When a Pb atom occupying a Sn lattice site (Pb_Sn) (next to 6 Se) in HfSnS₂Se₂ (P3m1, trigonal) (1 of 8 replaced) is calculated with rev-vdW-DF2, the calculated HOMO-LUMO gap is 0.000 eV.
We ran DFT (LDA) on ZnSnAsSb (I2₁2₁2₁, orthorhombic) and found that its calculated HOMO-LUMO gap is 0.000 eV.
We ran DFT-PBEsol on a Cd atom occupying a Sn lattice site (Cd_Sn) in Cu₂ZnSnS₄ (I4̄, tetragonal) (1 of 4 replaced) and found that its calculated HOMO-LUMO gap is 0.000 eV.
We ran hybrid DFT (HSE06) on a P atom occupying a B lattice site (P_B) (6-fold site) in MgB₄ (Pnma, orthorhombic) (1 of 32 replaced) and found that its calculated HOMO-LUMO gap is 0.000 eV.
When a Cd atom occupying an In lattice site (Cd_In) in YTl₂InBr₆ (R3, rhombohedral) (1 of 4 replaced) is calculated with DD-r²SCANH, the calculated HOMO-LUMO gap is 1.863 eV, the net spin magnetization integrated over the cell is 1 μB and the maximum spin magnetic moment on a single atom is 0.493 μB.
When an Al atom occupying a Hg lattice site (Al_Hg) in tiemannite (HgSe) (1 of 16 replaced) is calculated with N12, the calculated HOMO-LUMO gap is 0.000 eV.
When ZrTe₅ (Cmcm, orthorhombic) is calculated with hybrid DFT (HSE06), the calculated HOMO-LUMO gap is 0.076 eV.
We ran N12 on a Tl atom occupying a Hg lattice site (Tl_Hg) in AgHg₂GaSe₄ (I4̄2m, tetragonal) (1 of 8 replaced) and found that its calculated HOMO-LUMO gap is 0.000 eV.
We ran SOGGA on a neutral Ca-on-Sb antisite in Ca3Bi2Sb (P-31m) (36-atom cell) and found that its calculated HOMO-LUMO gap is 0.000 eV.
We ran DFT-PBEsol on a neutral S vacancy defect (Vac_S) (next to 2 Sn and 1 Th) in Rb₂ThSnS₄ (P2/m, monoclinic) (32-site supercell) and found that its calculated HOMO-LUMO gap is 0.400 eV.
We ran mBEEF on C substituting for Se in wurtzite MgSe (P63mc) (1 in 24) (remark: doubtful: the run may have ended in a false, metastable or unconverged electronic or spin state) and found that its calculated HOMO-LUMO gap is 0.000 eV.
We ran DD-RSH-CAM on neutral antisite N on the C sublattice (N_C) in Al₄CN₂O (I4̄2m, tetragonal) (40-site supercell) and found that its calculated HOMO-LUMO gap is 0.000 eV.
When a Pb atom occupying a Sn lattice site (Pb_Sn) in ordered CdSnP₀.₅Sb₁.₅ (C2, monoclinic) (1 of 8 replaced) is calculated with hybrid DFT (HSE06), the calculated HOMO-LUMO gap is 0.150 eV.
When neutral antisite Cd on the Sn sublattice (Cd_Sn) in ordered CdSn₀.₅Si₀.₅O₃ (R3, rhombohedral) (40-site supercell) is calculated with PBE0, the calculated HOMO-LUMO gap is 1.840 eV, the net spin magnetization integrated over the cell is 2 μB and the maximum spin magnetic moment on a single atom is 0.296 μB.
We ran LC-ωPBE on a neutral C-on-B antisite in MgB2C2 (Pnnm) (60-atom cell) and found that its calculated HOMO-LUMO gap is 4.404 eV and its maximum spin magnetic moment on a single atom is 0.259 μB.
We ran r²SCAN+D3(BJ) on a Ge atom occupying a Ga lattice site (Ge_Ga) (site 6 of 8) in ordered GaTe₀.₁₂₅Se₀.₆₂₅S₀.₂₅ (P1, triclinic) (1 of 16 replaced) (remark: doubtful: the moment doesn't fit the electron count, so bands are partly filled on this k-mesh) and found that its calculated HOMO-LUMO gap is 0.000 eV.
When Ti substituting for Sc in ScGeTaO6 (P42nm) (1 in 4) is calculated with HSE12, the calculated HOMO-LUMO gap is 2.437 eV, the net spin magnetization integrated over the cell is 1 μB and the maximum spin magnetic moment on a single atom is 0.804 μB.
We ran hybrid DFT (HSE06) on a Ge atom occupying a Nb lattice site (Ge_Nb) in TlNbOF₄ (C2, monoclinic) (1 of 4 replaced) and found that its calculated HOMO-LUMO gap is 2.576 eV, its net spin magnetization integrated over the cell is 1 μB and its maximum spin magnetic moment on a single atom is 0.762 μB.
When In₄Ga₂B₂As₇N (Cm, monoclinic) (far configuration) is calculated with DFT (r2SCAN), the calculated HOMO-LUMO gap is 0.000 eV.
We ran TASK on a neutral Ge vacancy defect (Vac_Ge) (site 2 of 2) in ScGeSbTe₄ (P1, triclinic) (28-site supercell) and found that its calculated HOMO-LUMO gap is 0.000 eV.
When a Te atom occupying a Cl lattice site (Te_Cl) in CN₅H₄Cl (Cc, monoclinic) (1 of 4 replaced) is calculated with DSH, the calculated HOMO-LUMO gap is 3.253 eV, the net spin magnetization integrated over the cell is 1 μB and the maximum spin magnetic moment on a single atom is 0.291 μB.
When a Mn atom occupying a Cu lattice site (Mn_Cu) in ordered CuGa₀.₅Al₀.₅Te₂ (I4̄2m, tetragonal) (1 of 8 replaced) is calculated with DFT (LDA) (remark: doubtful: the moment doesn't fit the electron count, so bands are partly filled on this k-mesh), the calculated HOMO-LUMO gap is 0.000 eV.
When Te substituting for Ga in hexagonal InGaO3 (P63/mmc) (7.14% Te) is calculated with hybrid DFT (HSE06), the calculated HOMO-LUMO gap is 0.000 eV.
When a Ge atom occupying a P lattice site (Ge_P) in MgSnP₂O₈ (C2/m, monoclinic) (1 of 6 replaced) is calculated with HSE12s, the calculated HOMO-LUMO gap is 3.131 eV, the net spin magnetization integrated over the cell is 1 μB and the maximum spin magnetic moment on a single atom is 0.786 μB.